Calculated properties

Q: What does r2SCAN + SOC give for valence-band holes in Sr3Ga2As4 in C2/c, No. 15?
A: The Seebeck coefficient α for a doping density of 1e+18/cm³ at 300 K is 364 μV/K, the Seebeck coefficient α for a doping density of 1e+19/cm³ at 300 K is 180 μV/K, the Seebeck coefficient α for a doping density of 1e+20/cm³ at 300 K is 60 μV/K and the Seebeck coefficient α for a doping density of 1e+21/cm³ at 300 K is 22 μV/K.

Task: estimate the r2SCAN + SOC result for conduction electrons in scheelite-type AgTcO4.
Answer: Seebeck coefficient α for a doping density of 1e+18/cm³ at 300 K -586 μV/K, Seebeck coefficient α for a doping density of 1e+19/cm³ at 300 K -389 μV/K, Seebeck coefficient α for a doping density of 1e+20/cm³ at 300 K -202 μV/K and Seebeck coefficient α for a doping density of 1e+21/cm³ at 300 K -55 μV/K

Q: What does r2SCAN + SOC give for valence-band holes in BiInS in C2/m, No. 12 (remark: The undoped crystal's own electrons and holes change the coefficient by 10 μV/K or more up to 10¹⁹ per cm³ at 600 K and up to 10¹⁹ at 900 K, and the second set's often at heavier doping and lower temperature too. Those values hang on the gap, and on giving electrons and holes the same relaxation time. r2SCAN usually makes a gap too narrow. HSE06 gives these bands a gap of 0.41 eV)?
A: The Seebeck coefficient α for a doping density of 1e+18/cm³ at 300 K is 462 μV/K, the Seebeck coefficient α for a doping density of 1e+19/cm³ at 300 K is 272 μV/K, the Seebeck coefficient α for a doping density of 1e+20/cm³ at 300 K is 114 μV/K and the Seebeck coefficient α for a doping density of 1e+21/cm³ at 300 K is 19 μV/K.

Task: estimate the HSE06 + SOC result for conduction electrons in CuSnAsS4 in Imma, No. 74.
Answer: Seebeck coefficient α for a doping density of 1e+18/cm³ at 300 K -320 μV/K, Seebeck coefficient α for a doping density of 1e+19/cm³ at 300 K -169 μV/K and Seebeck coefficient α for a doping density of 1e+20/cm³ at 300 K -88 μV/K

Task: estimate the r2SCAN + SOC result for holes in PbO2 in C2/m (remark: The undoped crystal's own electrons and holes change the coefficient by 10 μV/K or more up to 10¹⁹ per cm³ at 300 K, up to 10²⁰ at 600 K and up to 10²¹ at 900 K, and the second set's often at heavier doping and lower temperature too. Those values, of which some even have their sign reversed, hang on the gap, and on giving electrons and holes the same relaxation time. r2SCAN usually makes a gap too narrow. HSE06 gives these bands a gap of 0.77 eV).
Answer: Seebeck coefficient α for a doping density of 1e+18/cm³ at 300 K -146 μV/K, Seebeck coefficient α for a doping density of 1e+19/cm³ at 300 K 80 μV/K, Seebeck coefficient α for a doping density of 1e+20/cm³ at 300 K 271 μV/K and Seebeck coefficient α for a doping density of 1e+21/cm³ at 300 K 143 μV/K

Task: estimate the HSE06 + SOC result for valence-band holes in Ga5As3S3 in Pmm2, No. 25.
Answer: Seebeck coefficient α for a doping density of 1e+18/cm³ at 300 K 438 μV/K, Seebeck coefficient α for a doping density of 1e+19/cm³ at 300 K 240 μV/K and Seebeck coefficient α for a doping density of 1e+20/cm³ at 300 K 60 μV/K

Task: estimate the HSE06 + SOC result for holes in Ba2SnSe2S2 in P21/m.
Answer: Seebeck coefficient α for a doping density of 1e+18/cm³ at 300 K 475 μV/K, Seebeck coefficient α for a doping density of 1e+19/cm³ at 300 K 281 μV/K, Seebeck coefficient α for a doping density of 1e+20/cm³ at 300 K 117 μV/K and Seebeck coefficient α for a doping density of 1e+21/cm³ at 300 K 22 μV/K

Q: What does HSE06 + SOC give for conduction electrons in ordered AlSb0.5P0.5 in I-42d, No. 122?
A: The Seebeck coefficient α for a doping density of 1e+18/cm³ at 300 K is -450 μV/K, the Seebeck coefficient α for a doping density of 1e+19/cm³ at 300 K is -261 μV/K, the Seebeck coefficient α for a doping density of 1e+20/cm³ at 300 K is -104 μV/K and the Seebeck coefficient α for a doping density of 1e+21/cm³ at 300 K is -29 μV/K.